DFT results

| crystal | space group | system | method | remark | defect formation enthalpy ΔHf [eV] |
|---|---|---|---|---|---|
| In4Ga2Te3Se3 | #156 | neutral Se vacancy (V_Se) (site 3 of 3), 36 atoms per supercell, pure elements as reference | rVV10 | - | 2.34 |
| VRuAg2 | #129 | neutral Ru antisite on the Ag site (Ru_Ag) (next to 8 Ag and 4 Ru), 32 atoms per supercell, pure elements as reference | MS-B86bl | doubtful: it includes the strain energy of another functional's geometry | 1.24 |
| TaRu2Fe | Fm-3m | neutral Ru-on-Ta antisite, 32-atom cell, from the pure elements | PBEsol | doubtful | 2.32 |
| Ga6P3As2Sb | #6 | neutral As vacancy (V_As) (site 2 of 2), 24 atoms per supercell, pure elements as reference | r²SCAN | - | 3.44 |
| InGa2Al3Sb6 | #6 | neutral Ga vacancy (V_Ga) (site 1 of 2), 48 atoms per supercell, pure elements as reference | HSE06 | doubtful: it includes the strain energy of another functional's geometry | 3.37 |
| ZrMnRh2 | #225 | neutral Mn antisite on the Rh site (Mn_Rh), 32 atoms per supercell, pure elements as reference | PBEsol | - | 1.64 |
| Ca2CuZn4Ge3 | #115 | neutral interstitial Cu (Cu_i), 30 atoms per supercell, pure elements as reference | PBEsol | - | 1.03 |
| Hf2ZrC2N | P-3m1 | neutral Zr-on-Hf antisite, 24-atom cell, from the pure elements | MACE-MPA-0 (machine-learned potential) | - | 0.28 |
| HgP2 | #164 | neutral P antisite on the Hg site (P_Hg), in the phosphorus-rich limit, using a cell of 27 atoms | HSE06+D3(BJ) | doubtful: it includes the strain energy of another functional's geometry | 1.85 |
| InAl8 | #139 | neutral In antisite on the Al site (In_Al) (next to 11 Al and 1 In), in the aluminum-rich limit, using a cell of 27 atoms | LDA | doubtful: it includes the strain energy of another functional's geometry | -0.07 |
| Au3Ag7Al | P3 | neutral Au vacancy, 33-atom cell, from the pure elements | r²SCAN+D3(BJ)-ATM | - | 1.09 |
| K2ThSnSe4 | #10 | neutral Th vacancy (V_Th), 32 atoms per supercell, pure elements as reference | SevenNet-0 (machine-learned potential) | - | 5.37 |
| ScMoB2 | #38 | neutral B vacancy (V_B) (8-fold site), 28 atoms per supercell, pure elements as reference | PBEsol | - | 2.72 |
| ordered Ta0.375Nb0.625P | #8 | neutral Nb vacancy (V_Nb) (site 2 of 5), 32 atoms per supercell, pure elements as reference | r²SCAN+SOC | doubtful: it includes the strain energy of another functional's geometry | 4.68 |
| Ca2RuIr3Si4 | #115 | neutral interstitial Ru (Ru_i), 40 atoms per supercell, pure elements as reference | MACE-MPA-0 (machine-learned potential) | - | 2.70 |
| WPt2Ni2 | C2/m | neutral Ni vacancy, 30-atom cell, from the pure elements | r²SCAN | - | 1.47 |